Computed values

LiCdInS2 (P3m1, #156) by DFT (PBEsol) -> static dielectric constant 10.9
Rb2SiSb2 (Ibam, #72) by r²SCAN+rVV10 -> static dielectric constant 9.7